{"formula": "tetragonal Pd5CdAs", "sg": "P4/mmm", "case": "Pb substitutional on As (Pb_As), 1 out of 4", "xc": "PBE", "ΔE_sub [eV]": 1.69}
{"formula": "trigonal ordered Mg0.25Cd0.5Zn0.25S(11-20) slab", "sg": "P3m1", "case": "thickness t = 4.0 Å", "xc": "PBEsol", "ionization energy [eV]": 6.34}